Computed values

[PBE+D3(BJ)] In2TeSe (Cm): calculated band gap = 0.21 eV